Computed values

Compound  System  Theory  HOMO energy referenced to vacuum at the atom-bearing face [eV]  LUMO level, with the atom-side vacuum level as zero [eV]
one Ca atom on free-standing monolayer 1T-PtSe2 with one Se vacancy in the upper face  where it lands from above, in a periodic sheet of 47 atoms  r²SCAN+rVV10  -5.01  -4.46
Ga adatom on free-standing 1L 1H-MoTe2 with one top-face Te atom exchanged for O  deposited from above, final relaxed position, 63 atoms in the periodic sheet  r²SCAN+rVV10  -4.28  -3.91
one Pb atom on free-standing monolayer 1H-WS2 with O in place of one S of the upper face  where it lands from above, in a periodic sheet of 81 atoms  r²SCAN+rVV10  -4.19  -3.88
one Cs atom on free-standing monolayer 1T-HfSe2 with one Se vacancy in the upper face  where it lands from above, in a periodic sheet of 47 atoms  HSE06+rVV10 on r²SCAN+rVV10 geometries  -4.10  -3.85
one Ta atom on free-standing monolayer h-BN with a single B vacancy, at 2% biaxial tension  where it lands, in a periodic sheet of 71 atoms  r²SCAN+rVV10  -3.21  -2.54